Computed values

Calculations on wurtzite AlN alloyed with Er at 25% of the cation sites (fully relaxed, single Al36Er12N48 SQS, single domain) with DFT (r2SCAN) (remark: not checked against measurements) yield a C11 of 294 GPa, a C12 of 134 GPa, a C13 of 119 GPa, a C33 of 264 GPa and a C44 of 90 GPa.

With r2SCAN+rVV10, we obtain for a C atom (in C6H20HfN3O3Zr; bonded to 3 H and N; one of 6 alike) of the adsorbed product of the step Zr-O-H* + Hf(NMe2)4 → Zr-O-Hf(NMe2)3* + HNMe2 (earlier: ZrCl4 binds at O-H and loses Cl as HCl, then H2O replaces the grafted group's Cl with OH, releasing HCl (three times)) on (101) surface of α-cristobalite SiO2 with a single-silanol density of 4.9 nm⁻² (coverage 0.61 × 10¹⁴ cm⁻²) (remark: the product may have lower forms) a shortest C–H bond length of 1.09 Å, a max. C-H bond distance of 1.10 Å, a carbon–nitrogen bond length of 1.46 Å and a z coordinate relative to the highest non-hydrogen atom of the slab without adsorbate of 2.5 Å.

Calculations on the gas-phase dissociative ionization e⁻ + LaCl2(NCO) → LaCl2 + NCO⁺ + 2 e⁻ with B2GP-PLYP-D3(BJ)//ωB97X-D3(BJ) (remark: not checked against measurements) yield a 0 K thermochemical limit for the reaction of 17.01 eV.

Calculations on H2O(ads) → OH(ads) + H(ads) on hexagonal MoSi2(10-11) (Si termination) with harmonic transition-state theory on rev-vdW-DF2 (remark: this method missed its lab check on barriers) yield a decadic logarithm of the forward rate coefficient in s⁻¹ at 200 °C of 9.7, a decadic logarithm of the forward rate coefficient in s⁻¹ at 300 °C of 10.1, a decadic logarithm of the forward rate coefficient in s⁻¹ at 400 °C of 10.5, a 300 °C reverse rate constant per site at unit coverages, log10(k/s⁻¹) of -0.2 and a log10 of the reactive uptake coefficient per gas-surface collision at T = 300 °C of -2.3.

Calculations on a C–B defect pair (C_{i}–B_{Si}) in 4H-SiC (4H polytype, charge -1, Cs symmetry, local vibrational mode: the highest of 3, shared by the defect's B and C) with HSE06 at r2SCAN's lattice yield a harmonic vibrational frequency of 1322 cm^-1.

With PBE0-D3(BJ), we obtain for the gas-phase reaction GaCl2(OSiH3) → GaCl2 + OSiH3 (remark: not checked against measurements) a bond dissociation enthalpy at 298 K of 407.5 kJ/mol and an entropy change of the reaction at 298 K and 1 bar of 161 J/(mol K).

Calculations on a Hf atom (bonded to 5 O at 2.00 to 2.13 Å and 2 N at 2.19 to 2.62 Å; bonded to the added N; 2.7 Å into the monoclinic HfO2(010) from the electrode's outer plane) at interstitial N (2.1 Å into the monoclinic HfO2(010) from the electrode's outer plane) in a stack of monoclinic HfO2(010) between TiN(001) electrodes with PBEsol ΔSCF on r2SCAN geometries (remark: atoms' shifts narrowly missed their lab check; one small model of the interface; the stack has a lower, rebuilt form; includes a wider rearrangement of the stack; atoms move off their sites; a final state screened by an electron from the metal, up to 1 eV under the poorly screened one; the oxide's binding energies are probably too high) yield a Hf 4f chemical shift with respect to HfF4 vapour (solid's binding energy from the Fermi level, vapour's from the vacuum level) of -9.01 eV.

Calculations on substitutional Zn (Pt site) at the 1/2⟨110⟩ dislocation of 60° character in cubic Pt (Fm-3m, cubic) (b = 1/2⟨110⟩, line direction ⟨110⟩, slip plane (111), defect spacing of 8.3 Å along the line) with DFT (PBEsol) (remark: the same calculation in r2SCAN missed its lab check in other metals; only the best place tried, as it's hardly bound or is repelled) yield a dislocation binding energy E_b (E_b > 0 means attraction) of 0.00 eV.

Calculations on an O atom (bonded to 3 In and 1 Ga; 3.53 Å from the defect) at interstitial H (charge -1; as H on metal; nearest metals In at 1.8 Å, In at 2.1 Å, In at 2.8 Å, In at 2.8 Å and In at 2.8 Å) in amorphous In-Ga-Zn oxide (In:Ga:Zn = 10:1:1) with DFT (r2SCAN) (remark: such values missed their lab check; a learned potential made the glass; usually not the lowest form at this charge) yield a C_Q (e²qQ/h) of ¹⁷O of 2.26 MHz and an asymmetry η_Q of the quadrupole coupling tensor of 0.11.

With BEEF-vdW on rescaled rev-vdW-DF2 geometries, we obtain for Si in place of one Ta atom 0.9 Å below the N-terminated ε-TaN(10-11) surface (remark: the same calculation in rev-vdW-DF2 missed its lab check on pure metals) a ΔE_sub (Si from Si(s), Ta to Ta(s)) of 1.67 eV and a solute segregation energy (zero at the corresponding site 3.3 Å deep, negative where this site is more stable) of -0.89 eV.

With DFT (r2SCAN), we obtain for amorphous indium gallium zinc oxide (In:Ga:Zn = 1:4:1 in atomic ratio) with interstitial hydrogen (E_F at CBM, ½H2 as reference state, 174-atom structure no. 4) (remark: a learned potential made the glass; the activation energy is too high, to judge by measurements) a formation energy of the most stable site plus percolation barrier for migration, charge +1 of 0.50 eV.

Calculations on an O atom (bonded to 2 In and 2 Ga at 1.94 to 2.22 Å) in a-In–Ga–Zn–O with cation ratio In:Ga:Zn = 4:2:3 (pristine structure from quench run 1) with r2SCAN with semicore states (remark: such values missed their lab check; a learned potential made the glass) yield a C_Q (e²qQ/h) of ¹⁷O of 2.88 MHz.

Calculations on single K atom on freestanding 1H-MoSe2 monolayer with an Se divacancy formed by removing the top and bottom Se atoms of one column with rev-vdW-DF2 on r2SCAN+rVV10 geometries (remark: the same calculation in r2SCAN+rVV10 missed its lab check; the highest hop lies on one face, not in the crossing) yield a relative energy of the permeation transition state (reference: isolated atom) of 2.85 eV and an energy of the penetration transition state referenced to the adatom on the pristine sheet of 4.12 eV.

Calculations on the reaction Ru(MeCp)2* → Ru(MeCp)* + (MeCp)* on Ru(0001) with harmonic transition-state theory on optB88-vdW//rev-vdW-DF2 (remark: the same calculation in rev-vdW-DF2 missed its lab check on barriers; the saddle is mainly another motion than the bond's breaking) yield a decadic logarithm of the forward rate coefficient in s⁻¹ at 200 °C of 0.3, a decadic logarithm of the forward rate coefficient in s⁻¹ at 300 °C of 2.5, a decadic logarithm of the forward rate coefficient in s⁻¹ at 400 °C of 4.1, a 300 °C reverse rate constant per site at unit coverages, log10(k/s⁻¹) of -18.1 and a log10 of the reactive uptake coefficient per gas-surface collision at T = 300 °C of -3.7.

Calculations on OH adsorbate on the clean (100) surface of copper (molecularly adsorbed at 0.99 per nm²) with rev-vdW-DF2 yield a closest bonding distance of adsorbate O to surface Cu of 2.17 Å.

Calculations on the RhF + O⁺ dissociation channel of isolated RhOF⁺ with ωB97M-V//ωB97X-D3(BJ) (remark: not checked against measurements) yield a dissociation energy at 0 K of 7.41 eV.